Q: What does rev-vdW-DF2 give for a two-dimensional crystal of rhombohedral MnS₂ (R3̄m, No. 166) (number of layers: 2)?
A: The mean distance to the nearest neighbour is 2.318 Å, the height between the outermost atoms is 8.480 Å and the mean spacing of the layers is 5.777 Å.

Q: What does DFT (LDA) give for the orthorhombic HfSi₂C₃(100) surface (Imm2, No. 44) (9.6 Å thick film)?
A: The computed band gap is 1.00 eV.

Q: What does hybrid DFT (HSE06) give for the rhombohedral Sc₂SbSe(112̄0) surface (R3̄m, No. 166) (9.9 Å thick film)?
A: The computed band gap is 0.00 eV.

Q: What does r2SCAN+D4 give for Te_Cl (6-fold site) in tetragonal ordered Cs₀.₅Li₀.₅Cl (P4/nmm, No. 129) (substituted fraction x = 1/16)?
A: The substitution energy is 4.04 eV.

Task: estimate the hybrid DFT (HSE06) result for the (100) surface of SnSeTe (C2/m) (17.5 Å film).
Answer: work function 5.18 eV

Task: estimate the hybrid DFT (HSE06) result for the cubic Ba₂MgH₆(111) surface (Fm3̄m, No. 225) (4.6 Å thick film).
Answer: computed smallest direct gap 4.054 eV

Task: estimate the DFT (r2SCAN) result for the rhombohedral Y₂Hf₂Ir₃(101̄1) surface (R3̄m, No. 166) (11.7 Å thick film).
Answer: mean distance to the nearest neighbour 2.724 Å, distance between the film's outermost nuclei 10.40 Å and shortest distance between two atoms 2.626 Å

Task: estimate the DFT (r2SCAN) result for the (100) surface of ZrPbO4 (I41md) (10.4 Å film).
Answer: surface energy 1.04 J/m2